Computed values

Crystal; Symmetry; Case; measured; Functional; Remark; Result
cesium sodium vanadium selenide CsNa2VSe4; I-42m; -; -; PET-OMat-S+D3(BJ) (machine-learned potential); without LO-TO splitting; highest zone-center phonon 364 cm⁻¹
MoWN4; P-6m2; +1% biaxial strain in the (11-20) plane; -; HSE06 hybrid DFT; -; strain normal to the (11-20) plane -0.632 %
FeCo2Si; P4/mmm; -; -; PBEsol+DMFT; -; "largest lasting moment of a d shell in the paramagnet 2.353 μB; largest instantaneous moment of a d shell 2.606 μB"
Fr3Rb2AgSbP; R3m; -; -; PET-MAD-S 1.6 (machine-learned potential); -; lowest optical phonon at the zone centre (negative if imaginary) 16.45 cm⁻¹
intermetallic Sc2Hf3Fe; P63/mmc; -; -; r2SCAN meta-GGA; -; volume 20.9 Å³ per atom
intermetallic Co6GaAl5; Cmmm; +0.5% biaxial strain in the (001) plane; -; HSE06 hybrid DFT; -; volume 11.2 Å³ per atom
aluminum titanium oxide Al2TiO5; Pnnm; +3% biaxial strain in the (010) plane, other dimensions held; -; DFT (PBEsol); -; mean in-plane stress, positive in tension 9.317 GPa
Al3PAs2; P-3m1; -; -; DFT (PBEsol); -; volume 17.4 Å³ per atom
B3Al5As3Sb5; R3m; -; -; HSE06 hybrid DFT; doubtful: it includes the strain energy of another functional's geometry; formation energy 0.02 eV per atom
ordered Ta0.5Nb0.5Mo; Pmmm; -1% biaxial strain in the (010) plane; -; r2SCAN meta-GGA; without LO-TO splitting; highest zone-center phonon 261 cm⁻¹
intermetallic Sc4CoRh5Sn4; Pm; -; -; DFT (PBEsol); -; "lattice constant a 7.619 Å; lattice constant b 4.444 Å; lattice constant c 7.701 Å; density 8.308 g/cm³; mean distance to the nearest neighbour 2.668 Å; β of the conventional cell 109.7 °"
samarium iron carbide SmFe2C2; I4/mmm; -; -; v2-sregTM; -; magnetic moment 1.03 μB per atom
niobium molybdenum oxide Nb2MoO8; Cmm2; -; -; DD-RSH-CAM; -; calculated band gap 3.23 eV
intermetallic TaPt2Pd; Pmmn; -1.6% biaxial strain in the (001) plane; -; MS-B86bl; -; density of states within about 0.2 eV of the Fermi level 0.413 states/eV per atom
intermetallic CoMn; P3m1; -2.4% biaxial strain in the (10-10) plane; -; CHGNet 0.3.0 (machine-learned potential); -; "energy relative to the unstrained cell 10.94 meV/atom; mean in-plane stress, positive in tension -6.819 GPa"
intermetallic Sc4ZrNi5; P4/mmm; -; -; HSE06 hybrid DFT; -; calculated band gap 0.00 eV
barium cobalt vanadium oxide Ba3CoV2O9; P-3m1; on the lattice of Ba3CoNb2O9; -; r2SCAN meta-GGA; -; magnetic moment 0.20 μB per atom
intermetallic Fe2Mn; Cmcm; -; -; DFT (PBEsol); without LO-TO splitting; highest zone-center phonon 294 cm⁻¹
LaTaO4; Pbca; -; -; rev-vdW-DF2; -; calculated band gap 2.65 eV
ordered SnS0.25Se0.75; C2/m; -; -; r2SCAN meta-GGA; -; mean distance from the Sn site to its 6 nearest neighbours 2.985 Å
AgRbC2N2; R-3m; -; -; RS-DDH; -; calculated band gap 7.06 eV
zinc selenide ZnSe; I-43m; -; ZnSe (F-43m): refractive index 2.41 (mid-infrared); DFT (PBEsol); -; "onset of strong absorption (10 per μm) 2.848 eV; reflectance at 589 nm 22.38 %; refractive index at 589 nm 2.778; extinction coefficient at 589 nm 0.205; refractive index at 193 nm 1.817; extinction coefficient at 193 nm 1.767"
Hg2Mg3Te5; R3m; -; -; vdW-DF3-opt1; doubtful: it includes the strain energy of another functional's geometry; formation energy -0.55 eV per atom
Ta2WMoSe8; P-6m2; +1.6% uniaxial strain along [11-20]; -; HSE06+D3(BJ); -; density of states within about 0.4 eV of the Fermi level 0.271 states/eV per atom